DFT results

formula & symmetry & system & theory & result \\
\hline
tetragonal Ta$_{5}$SeS$_{2}$ & P4/nmm, no. 129 & - & r2SCAN+D4 & volumetric mass density 12.05 g cm⁻³; energy above the convex hull of competing phases 86 meV atom⁻¹; DOS at E$_{F}$ 0.47 per eV per atom \\
Ni3Ga3Sn & P-3m1 & (0001) surface, no spin & DFT-r2SCAN & electron work function 4.41 eV \\
triclinic Ti$_{15}$Ca$_{16}$TeO$_{48}$ & P1, no. 1 & - & r2SCANh & enthalpy of formation -3.36 eV/atom \\
(001)-oriented orthorhombic AlNi$_{2}$Ho$_{2}$ surface & Immm, no. 71 & - & RPBE & DFT-RPBE adsorption energy E$_{ad}$ of molecularly adsorbed N$_{2}$ -0.28 eV \\
orthorhombic SnSbO$_{4}$ & Cmmm, no. 65 & - & r2SCAN+rVV10 & bulk modulus B$_{0}$ 188 GPa \\
monoclinic GaSr$_{3}$NaSb$_{2}$Te$_{2}$ & P2$_{1}$/c, no. 14 & - & DFT-HSE06 & computed energy gap 1.43 eV \\
monoclinic Pt$_{4}$Br$_{7}$F$_{9}$ & P2, no. 3 & - & DFT-HSE06 & computed energy gap 1.70 eV \\
(0001)-oriented trigonal Sb$_{9}$Te surface & P$\bar{3}$m1, no. 164 & - & r2SCAN+D4 & electron work function 5.13 eV \\
orthorhombic V$_{2}$SrO$_{4}$ & Pmmn, no. 59 & - & DFT-r2SCAN & computed min. direct gap 0.62 eV \\
(110)-oriented cubic OsRe$_{7}$ surface & Fm$\bar{3}$m, no. 225 & - & DFT-r2SCAN & E$_{surf}$ 3.26 J m-2 \\
monoclinic ZrPaLuO$_{6}$ & C2/c, no. 15 & - & DFT-HSE06 & enthalpy of formation -3.74 eV/atom \\
orthorhombic TaGaLaBaN$_{3}$ & Cmcm, no. 63 & - & a learned potential, on a structure that the potential relaxed and DFT didn't & volume of the MLFF-optimized structure without DFT optimization 18.35 Å³ per atom; formation energy from a machine-learning potential on its own relaxed structure without DFT relaxation -1.225 eV/atom; ΔE$_{MLIP}$ vs. competing phases (MLIP-relaxed, not DFT-relaxed) 13 meV atom⁻¹ \\
Y7Zr8N16 & R-3m & - & DFT-r2SCAN & average volume per atom 13.2 Å³ per atom \\
tetragonal W$_{2}$Ta$_{5}$C$_{5}$ & I4/mmm, no. 139 & - & DFT-r2SCAN & bulk modulus B$_{0}$ 324 GPa \\
tetragonal CsGe$_{6}$Nb$_{24}$Te$_{24}$ & P4/m, no. 83 & - & r2SCAN+rVV10 & net spin moment 0.00 Bohr magnetons per atom \\
tetragonal Al$_{6}$PdCa & P4/mmm, no. 123 & - & DFT-r2SCAN & average volume per atom 19.3 Å³ per atom \\
triclinic In$_{19}$CuBi$_{12}$O$_{48}$ & P$\bar{1}$, no. 2 & - & HSEsol & computed min. direct gap 2.00 eV; computed SOC-corrected band gap 1.90 eV; volumetric mass density 8.04 g cm⁻³; energy above the convex hull of competing phases 115 meV atom⁻¹ \\
(10$\bar{1}$1)-oriented rhombohedral Bi$_{13}$Lu$_{3}$O$_{24}$ surface & R3, no. 146 & - & DFT-r2SCAN & E$_{surf}$ 0.45 J m-2 \\
(201)-oriented alpha-Cu$_{2}$BaSe$_{2}$ surface & - & - & DFT-r2SCAN & E$_{surf}$ 0.54 J m-2 \\
Mg3Be8Al6Ge2N16 & C2/m & - & DFT-HSE06 & HSE06 minimum same-k energy spacing from the lowest conduction band to the next near the conduction band minimum (up to 5 eV) 0.42 eV \\
orthorhombic Co$_{8}$PoO$_{32}$S$_{7}$ & Cmm2, no. 35 & - & r2SCAN+U & maximum local magnetic moment 2.63 Bohr magnetons; magnetic polarization J 0.00 T; energy change from FM to the most stable non-FM ordering -7.6 meV per magnetic atom \\
monoclinic Ta$_{7}$OsGd$_{8}$O$_{32}$ & C2, no. 5 & - & DFT-HSE06 & computed energy gap 2.65 eV \\
LiRuRhSn & F-43m & - & r2SCAN+rVV10 & shear modulus G 70 GPa; tensile modulus 184 GPa \\
brucite (MDH) & - & - & r2SCAN+U, scaled to measurement & photoluminescence (PL) emission energy of divalent manganese from r2SCAN with a Hubbard U correction 1.66 eV \\
monoclinic scandium orthovanadate (ScVO$_{4}$) & P2/c, no. 13 & - & DFT-r2SCAN & shear modulus G 44 GPa; tensile modulus 121 GPa \\
BiO(NO3) & Pcca & (010) surface & band alignment in G0W0 (on r2SCAN's bands) & G0W0 ionization potential 10.05 eV; electron affinity χ at the G_0W_0 level 5.17 eV \\
rhombohedral RuCu$_{3}$O$_{6}$ & R$\bar{3}$, no. 148 & - & DFT-r2SCAN & elongation of the Wulff shape 1.06; particle flatness (Wulff model) 1; percentage area of the main crystallographic form in the equilibrium habit 55 %; weighted surface energy γ̄ (Wulff shape) 0.80 J m-2; 5 nm particle formation energy -0.694 eV/atom; Wulff shape sphericity Ψ 0.92 \\
tetragonal In$_{10}$Cd$_{4}$CuAg$_{5}$Li$_{4}$S$_{24}$ & P$\bar{4}$, no. 81 & - & r2SCAN+rVV10 & bulk modulus B$_{0}$ 55 GPa \\
(110)-oriented cubic Be$_{5}$Os surface & F$\bar{4}$3m, no. 216 & - & DFT-r2SCAN & E$_{surf}$ 2.11 J m-2 \\
(110)-oriented monoclinic ScBiO$_{4}$ surface & P2/c, no. 13 & - & DFT-r2SCAN & E$_{surf}$ 1.03 J m-2 \\
MgAl2GeN4 & I-42m & - & DFT-r2SCAN & volumetric mass density 3.89 g cm⁻³; energy above the convex hull of competing phases 38 meV atom⁻¹; atomisation energy per atom 5.14 eV/atom \\
orthorhombic SrBaSF$_{2}$ & Amm2, no. 38 & - & DFT-r2SCAN & net spin moment 0.00 Bohr magnetons per atom \\